Simulation summary

arsenic-doped 2H-WSe2 (P63/mmc) at a doping level of 5.0×10²⁰ atoms/cm³ (1.56% Se-site substitution), periodically doped bulk layered solid, neutral dopants, cell held at the pristine r2SCAN+rVV10 size and shape, no spin-orbit interaction / r2SCAN on r2SCAN+rVV10 geometries (remark: not checked against measurements) / Fermi-surface band velocity as a fraction of the undoped band's, corrected for folding by the dopant superlattice: 0.94 / unfolded spectral weight at the Fermi wave vector k_F: 79 % / projection of the band onto As atoms at the Fermi surface: 3.3 % / pre-doping band weight on the replaced atom at E_F: 0.4 %
isolated rhodium adatom on the clean (0001) face of alpha-phase Al2O3 / DFT-PBEsol (remark: the same calculation in r2SCAN+rVV10 missed its lab check on metal adatoms) / adatom binding energy relative to the free atom (negative = bound): -2.472 eV
the gas-phase ion-pair formation e⁻ + WO(OMe)2 → WO(OMe)⁻ + OCH3⁺ (rearranged) + e⁻ / CCSD(T)//ωB97X-D3(BJ) (remark: not checked against measurements; a ground state's spin is unsure) / 0 K thermochemical threshold energy: 10.68 eV
gaseous SiMe(SH), name: methyl(sulfanyl)silicon / ωB97M-V without VV10//ωB97X-D3(BJ) / dipole moment μ: 0.49 D
aqueous species Si(C3H2O4)2(OH)(H2O)⁻, octahedral, singlet, ligand bound by 4 carboxyl O; ligand, in any protonation state: malonate / ωB97M-V/SMD//B3LYP-D4 with no outer waters / lowest silicon–carboxyl oxygen Wiberg bond order: 0.50 / WBI_max for Si–O(carboxyl): 0.52 / Wiberg index for the silicon–hydroxide bond: 0.65 / Si–OH₂ bond order (Wiberg): 0.35
alpha-quartz SiO2, Pt interstitial, ground-state structure at each charge state q / DFT-HSE06 (remark: not checked against measurements) / hydrostatic strain-induced shift in formation energy for charge state q = 0 at ΔV/V = -1.5%: 74 meV / hydrostatic strain-induced shift in formation energy for charge state q = 0 at ΔV/V = +1.5%: -72 meV / change in defect formation energy at -2% biaxial strain in the (001) plane for charge state 0: 180 meV / change in defect formation energy at +2% biaxial strain in the (001) plane for charge state 0: -152 meV / ΔE_form (-1% strain, uniaxial stress ∥ [100], q = 0, most stable orientation): 22 meV / ΔE_form (+1% strain, uniaxial stress ∥ [100], q = 0, most stable orientation): -71 meV
surface step Ir(CH2CHCHCH2)* + O* → Ir* + CH2CHCH(CH2)O* on an Ir(111) surface / rev-vdW-DF2 (remark: this method puts whole depositions too far uphill) / surface reaction energy ΔE, each adsorbate in its own cell: 0.82 eV
Cu(111) (clean surface), reaction RuCp2 → C10H9Ru* + H* (by C-H scission; RuCp2 = bis(cyclopentadienyl)ruthenium) at a full inhibitor layer of aniline (bound by aniline → C6H6N* + ½ H2; 5.4 per nm²), less one molecule per cell,, A = 1.48 nm² per cell / rev-vdW-DF2//r2SCAN+rVV10 (remark: not checked against measurements; a higher saddle may lie on the way) / TS energy relative to separated reactants: 3.14 eV / activation energy from the adsorbed state: 3.67 eV / shift of the transition-state energy by the inhibitor, inhibited less uninhibited surface, each at its best site: 2.67 eV
Ta(CH3CH(CH2)CH3)I4* → Ta(CH3C(CH2)CH3)I4* + H* on the Al-terminated Al3Ta(110) surface / rev-vdW-DF2 (remark: this method missed its lab check) / reaction barrier measured from the adsorbed reactant: 1.25 eV
β-Si3N4, Ag interstitial, charge +1, atom: Ag with 9 N at 2.39 to 2.82 Å and 5 Si at 2.75 to 3.08 Å, part of the defect / DFT-r2SCAN / Ag Bader charge q (ground state): 0.53 e
CoSi2 in Fm-3m, Co on Si's site paired with one Si vacancy / PBEsol + transition-state theory with r2SCAN vibrations (remark: the same calculation in r2SCAN missed its lab check on diffusion in compounds; its lowest form is 2 × Si vacancy plus Co interstitial; the vibrations may not be converged with the k-points; a lower path may exist) / log10(D_defect / cm² s⁻¹) at 300 °C: -19.5
HF adsorption on OH- and H-covered Ge(100)-2×1, one OH and one H per dimer, all OH on the same side of the row, molecular adsorption, coverage 0.78 nm⁻² / RPBE-D3//r2SCAN+rVV10 (remark: not checked against measurements) / adsorption energy, defined as E(adsorbate/surface) − E(surface) − E(free adsorbate): -0.66 eV
reaction CFClI(g) → CFCl(g) + I(g) / r2SCAN-D4//ωB97X-D3(BJ) (remark: not checked against measurements) / bond dissociation energy at 0 K: 1.53 eV
wurtzite Ga0.75Sc0.25N containing 16.7 at.% aluminum relative to total cations, zero pressure, one Ga28Sc12Al8N48 SQS / r2SCAN+rVV10 / average effective coordination number of N: 3.9 / average bond length of N: 1.967 angstrom
monoclinic HfO2 in P21/c, Pd on Hf's site, net spin 1 μB at charge +1 and 0 μB at charge 0 / HISS (remark: such values missed their lab check) / photon energy of vertical emission on electron capture at charge +1, if radiative: 4.39 eV
4H-SiC, C–C complex (C_i–C_i), 4H polytype, charge 0, on the C site with 4 Si at 1.88 to 1.90 Å, atom: Si with 5 C at 1.71 to 2.16 Å, 1.7 Å from the defect / DFT-r2SCAN / Si Bader charge q (ground state): 2.78 e / Si Bader charge variation ΔQ with respect to the perfect lattice: 0.05 e
single F-for-O substitution in amorphous-phase In2O3, O site initially coordinated by four In (2.09, 2.14, 2.21, 2.27 Å), Fermi level at the CBM, chemical potentials from ½F2 and ½O2 / DFT-HSE06 (remark: a learned potential made the glass; not checked against measurements; one site in one model) / ΔE_f (charge +1): -1.55 eV
C11b MoSi2(110) / 4 atomic planes of hcp Ru(0001) / C11b MoSi2(110) junction, listed bottom to top, 1:3:1 surface-cell match, strain ≤ 2.4%, close-packed rows parallel / DFT-PBEsol (remark: the same calculation in r2SCAN missed its lab check; an idealized interface) / work of adhesion W_ad between the Ru layer and the top MoSi2 layer: 4.87 J/m²
amorphous multicomponent oxide with In, Ga and Zn cations in a mole ratio of 1:3:6, Zn atom (with a share of the trapped electrons; neighbours O at 1.94, 1.94 and 2.37 Å; nearest metal Ga at 2.36 Å; 1.82 Å from the defect) at an O vacancy holding one H (charge -1; as H on metal; the missing O was bonded to 2 Ga and 2 Zn; nearest metals Ga at 1.3 Å, Zn at 1.8 Å, Zn at 2.0 Å, Zn at 3.1 Å and Ga at 3.6 Å) / HSE06 ΔSCF on r2SCAN geometries (remark: not checked against measurements; a learned potential made the glass; metals trap two of the electrons, and in HSE06 such forms are almost never as stable as charge +1; includes a lasting rearrangement of the glass; without the cell's charged background, about 0.2 eV higher per unit of positive charge) / Zn 2p chemical shift in binding energy, referenced to the average of all Zn sites in the defect-free film: 0.33 eV
an isolated pair of neutral Cd and W atoms, lowest electronic state found, relative to the separate atoms / scalar-relativistic r2SCAN (remark: not checked against measurements) / interatomic potential at 0.4 Å: 7929.3 eV / interatomic potential at 0.45 Å: 5470.6 eV / interatomic potential at 0.5 Å: 3875.5 eV / interatomic potential at 0.6 Å: 2099.9 eV / interatomic potential at 0.7 Å: 1202.6 eV / interatomic potential at 0.8 Å: 703.7 eV
bare Si(100) in the p(2×2) buckled-dimer reconstruction, Si atom (in H2ISi; bonded to 2 H and I, and to Si of the surface) of reacted SiH2I2 (split into H2ISi (on Si) and I (on Si)), coverage 0.85 × 10¹⁴ cm⁻² / HSE06 ΔSCF on r2SCAN+rVV10 geometries (remark: not checked against measurements; other products may be lower; less sure, as electrons probably drifted into a level that the hole pulls down) / Si 2p3/2 binding energy shift with respect to Si bound to 2 H and 2 I atoms in gaseous SiH2I2: -1.93 eV
reaction Ru(PhEt)(chd)* → Ru(cyclo[C(CHCH3)CHCHCHCHCH])(chd)* + H* on Ru(0001) precovered with 1.3 PhEt per nm², 1.59 nm² cell, PhEt: ethylbenzene, chd: 1,3-cyclohexadiene / harmonic transition-state theory on rev-vdW-DF2 (remark: this method missed its lab check on clean surfaces' barriers; may be too fast, as any rise to the separated fragments isn't counted) / 200 °C forward rate constant, log10(k/s⁻¹): 10.5 / 300 °C forward rate constant, log10(k/s⁻¹): 10.9 / 400 °C forward rate constant, log10(k/s⁻¹): 11.3
decomposition of chemisorbed or physisorbed CH3CC to surface-bound CH2CC and H on Al/Ni-terminated NiAl(110) / harmonic transition-state theory on RPBE//rev-vdW-DF2 / 200 °C forward rate constant, log10(k/s⁻¹): -2.7 / 300 °C forward rate constant, log10(k/s⁻¹): -0.1 / 400 °C forward rate constant, log10(k/s⁻¹): 1.8 / common logarithm of the rate constant of the back reaction in s⁻¹ per site, at 300 °C and unit coverages: 5.3
amorphous TiO2 surface with an OH density of 4.1 nm⁻², reaction O-H* + MoCl5 → O-MoCl4* + HCl at a full inhibitor layer of aniline (bound by aniline + OH* → C6H6N* + H2O; 2.7 per nm²), less one molecule per cell,, supercell area 1.46 nm², p_gas = 10 Pa / transition-state theory on rev-vdW-DF2//r2SCAN+rVV10 (remark: not checked against measurements; from a constrained structure, not a true saddle; its electronic state is in doubt; one patch of a glass that a learned potential made; the products lie above the transition state; with estimated vibrations) / lg(k/s⁻¹) for the reaction starting from the adsorbed state, 400 °C: 7.2
decomposition of surface-bound AlHBr to surface-bound AlH and bromine adatom on Mo(110) / RPBE//rev-vdW-DF2 (remark: this method puts whole depositions too far uphill; a bond is so stretched that an adsorbate may be little more than its pieces) / surface reaction energy ΔE, each adsorbate in its own cell: -0.29 eV
amorphous multicomponent oxide with In, Ga and Zn cations in a mole ratio of 1:3:2, Zn atom (bonded to 4 O; to 5 O without the defect; 3.99 Å from the defect) at an O vacancy (charge 0; the missing O was bonded to 2 In and 1 Ga; nearest metals Ga at 1.6 Å, In at 1.7 Å, In at 2.2 Å, Zn at 2.7 Å and Ga at 2.7 Å) / LAK on r2SCAN geometries (remark: such values missed their lab check; a learned potential made the glass) / ⁶⁷Zn quadrupole coupling C_Q (eQV_zz/h): -23.8 MHz
the gas-phase dissociation Ga(NH2)3⁻ → Ga(NH2)2 + NH2⁻ / ωB97M-V//ωB97X-D3(BJ) (remark: not checked against measurements; the ion is at best metastable) / E_diss at 0 K: 2.87 eV
GaInZnO4 in R3m, Ag on the Ga site / DD-RSH-CAM / ZPL (h⁺ capture at q = -1): 2.42 eV / Franck–Condon shift for hole capture at charge -1: 0.97 eV / mean phonon energy of the q → q + 1 hole-capture transition with q = -1: 63 meV / lower limit of the Huang-Rhys parameter for hole capture at q = -1: 15.4 / crossing-point barrier for nonradiative multiphonon hole capture by the center in charge state -1: 0.54 eV / luminescence band maximum for radiative capture of a hole by the defect with charge -1: 1.45 eV
amorphous multicomponent oxide with In, Ga and Zn cations in a mole ratio of 2:1:2, O atom (neighbours Ga at 1.85 Å (which has 4 O), Zn at 1.91 Å (4 O), Zn at 2.05 Å (5 O), Zn at 2.08 Å (5 O)), sample 3, generated by quenching, no defect introduced, smeared by 1 eV, energy axis anchored to the peak position measured for ZnO / r2SCAN with a full core hole (remark: such values missed their lab check; a learned potential made the glass) / O K-edge onset energy (σ = 0.25 Mb): 533.01 eV / intensity-weighted mean energy of the O K-edge absorption (528–548 eV): 538.63 eV / energy position of peak 1 of 2 in the O K-edge X-ray absorption near-edge structure: 535.4 eV / energy of the 2nd of 2 maxima in the oxygen K-edge X-ray absorption spectrum: 542.3 eV
a free-standing (010) film of 6 cation layers cut from non-polar orthorhombic (Pbcn) Hf0.5Zr0.5O2, indexed on a 4.9 × 5.7 × 5.2 Å cell, Hf and Zr in alternate planes, bare / one-shot HSE06 on r2SCAN+rVV10 orbitals and geometries (remark: not checked against measurements; the k-mesh can miss a band edge) / ionisation energy on the higher-vacuum-level side: 8.04 eV / ionization potential (IP) at the face with the lower vacuum level: 7.71 eV / χ (face with higher E_vac): 2.93 eV / E_EA on the low-vacuum-level side of the slab: 2.61 eV / calculated band gap (counting any surface states): 5.10 eV
Y-doped monoclinic ZrO2 (P21/c) with Y on 6.25% of cation sites and charge-compensating vacancies on 1.56% of O sites, on a (111) polar-phase template at +2% epitaxial strain, in its own energetically favored orientation, one Zr30Y2O63 quasirandom configuration / HSE06 on r2SCAN+rVV10 geometries (remark: not checked against measurements) / film energy relative to the polar orthorhombic phase (Pca2_1) film: -4.8 meV per formula unit
Σ3 ATGB with boundary planes (22-1) and (001) and tilt axis [1-10] in cubic rock-salt TiC / RPBE (remark: not checked against measurements) / grain boundary formation energy: 1.965 J/m²